Task: estimate the ωB97X-D3(BJ) result for gaseous VCl3(NEt2) (name: trichloro(diethylamido)vanadium).
Answer: maximum Hirshfeld net spin (α − β) at any one chlorine centre 0.03 and Hirshfeld α − β electron population on the N(CH₂CH₃)₂ ligand -0.14